Calculated properties

β-BiFeO3 [Pnma, #62] was studied in r²SCAN+U, where its computed band gap equals 2.2 eV. Within DFT-HSE06, a disordered solid solution of SrW0.75Cr0.25O4 [I41/a, #88] is found to have a computed band gap of 4.2 eV.